DFT results

Q: What does transition-state theory on HSE06-D3(BJ)//r2SCAN+rVV10 give for HfCl4 adsorbed on a full inhibitor layer of HCOOH (bound by HCOOH + NH2* → CHO2* + NH3; 4.3 per nm²), less one molecule per cell, on amorphous Si3N4 with 4.3×10¹⁴ cm⁻² NH2 and 4.3×10¹⁴ cm⁻² NH (lateral cell area: 1.16 nm²) (remark: not checked against measurements; one patch of a glass that a learned potential made; the slab has a lower form; with estimated vibrations)?
A: The Arrhenius activation energy of molecular desorption at 250 °C is 1.57 eV, the log10 of the first-order rate constant for molecular desorption in s⁻¹ at 150 °C is -0.9, the log10 of the first-order rate constant for molecular desorption in s⁻¹ at 250 °C is 2.7 and the log10 of the first-order rate constant for molecular desorption in s⁻¹ at 350 °C is 5.2.

Q: What does transition-state theory on r2SCAN+rVV10 give for tricarbonyl(2,3-dimethylbutadiene)ruthenium adsorbed on clean (0001) surface of ruthenium (lateral cell area: 1.01 nm²)?
A: The Arrhenius activation energy of molecular desorption at 250 °C is 4.13 eV, the log10 of the attempt frequency for molecular desorption in s⁻¹ at 250 °C is 20.8, the log10 of the first-order rate constant for molecular desorption in s⁻¹ at 150 °C is -28.4, the log10 of the first-order rate constant for molecular desorption in s⁻¹ at 250 °C is -19.0, the log10 of the first-order rate constant for molecular desorption in s⁻¹ at 350 °C is -12.6 and the log10 of the first-order rate constant for molecular desorption in s⁻¹ at 450 °C is -8.0.

Q: What does transition-state theory on HSE06-D3(BJ)//r2SCAN+rVV10 give for MoCl5 adsorbed on a full inhibitor layer of (dimethylamino)trimethylsilane (bound by SiMe3(NMe2) + H* → SiC3H9* + C2H7N; 2.7 per nm²), less one molecule per cell, on a-Al2O3 slab with 7.2 surface OH per nm² (lateral cell area: 1.11 nm²) (remark: not checked against measurements; one patch of a glass that a learned potential made; the slab has a lower form; with estimated vibrations)?
A: The Arrhenius activation energy of molecular desorption at 400 °C is 1.58 eV, the log10 of the first-order rate constant for molecular desorption in s⁻¹ at 250 °C is 1.9, the log10 of the first-order rate constant for molecular desorption in s⁻¹ at 400 °C is 5.3 and the log10 of the first-order rate constant for molecular desorption in s⁻¹ at 550 °C is 7.5.

Task: estimate the transition-state theory on r2SCAN+rVV10 result for 1-hexyne adsorbed on clean (110) surface of molybdenum (lateral cell area: 1.12 nm²).
Answer: Arrhenius activation energy of molecular desorption at 250 °C 4.64 eV, log10 of the attempt frequency for molecular desorption in s⁻¹ at 250 °C 19.2, log10 of the first-order rate constant for molecular desorption in s⁻¹ at 150 °C -36.0, log10 of the first-order rate constant for molecular desorption in s⁻¹ at 250 °C -25.5, log10 of the first-order rate constant for molecular desorption in s⁻¹ at 350 °C -18.3 and log10 of the first-order rate constant for molecular desorption in s⁻¹ at 450 °C -13.2

Task: estimate the transition-state theory on rev-vdW-DF2//r2SCAN+rVV10 result for butanethiol adsorbed on bare CoSi2(111), ending in a Si-Co-Si trilayer (1.10 nm² cell) (remark: not checked against measurements).
Answer: Arrhenius activation energy of molecular desorption at 250 °C 1.01 eV, log10 of the first-order rate constant for molecular desorption in s⁻¹ at 150 °C 5.8, log10 of the first-order rate constant for molecular desorption in s⁻¹ at 250 °C 8.2, log10 of the first-order rate constant for molecular desorption in s⁻¹ at 350 °C 9.7 and log10 of the first-order rate constant for molecular desorption in s⁻¹ at 450 °C 10.8

Q: What does transition-state theory on rev-vdW-DF2//r2SCAN+rVV10 give for butylphosphonic acid adsorbed on clean (110) surface of tungsten (lateral cell area: 1.13 nm²) (remark: this method missed its lab check on desorption)?
A: The Arrhenius activation energy of molecular desorption at 250 °C is 1.71 eV, the log10 of the first-order rate constant for molecular desorption in s⁻¹ at 150 °C is -0.9, the log10 of the first-order rate constant for molecular desorption in s⁻¹ at 250 °C is 3.0, the log10 of the first-order rate constant for molecular desorption in s⁻¹ at 350 °C is 5.6 and the log10 of the first-order rate constant for molecular desorption in s⁻¹ at 450 °C is 7.5.

Task: estimate the transition-state theory on r2SCAN+rVV10 result for bis(cyclopentadienyl)cobalt adsorbed on a full inhibitor layer of acetic acid (bound by AcOH + OH* → C2H3O2* + H2O; 3.4 per nm²) on a-SiO2 slab with 4.1 surface OH per nm² (lateral cell area: 1.45 nm²) (remark: not checked against measurements; one patch of a glass that a learned potential made; the slab has a lower form; with estimated vibrations).
Answer: Arrhenius activation energy of molecular desorption at 250 °C 0.50 eV, log10 of the attempt frequency for molecular desorption in s⁻¹ at 250 °C 16.2, log10 of the first-order rate constant for molecular desorption in s⁻¹ at 150 °C 10.2, log10 of the first-order rate constant for molecular desorption in s⁻¹ at 250 °C 11.4 and log10 of the first-order rate constant for molecular desorption in s⁻¹ at 350 °C 12.2

Q: What does transition-state theory on r2SCAN+rVV10 give for RuO4 adsorbed on amorphous HfO2 slab terminated by 6.7 F per nm² (lateral cell area: 1.19 nm²) (remark: not checked against measurements; one patch of a glass that a learned potential made; the slab has a lower form)?
A: The Arrhenius activation energy of molecular desorption at 250 °C is 0.95 eV, the log10 of the attempt frequency for molecular desorption in s⁻¹ at 250 °C is 15.9, the log10 of the first-order rate constant for molecular desorption in s⁻¹ at 150 °C is 4.6, the log10 of the first-order rate constant for molecular desorption in s⁻¹ at 250 °C is 6.7, the log10 of the first-order rate constant for molecular desorption in s⁻¹ at 350 °C is 8.2 and the log10 of the first-order rate constant for molecular desorption in s⁻¹ at 450 °C is 9.2.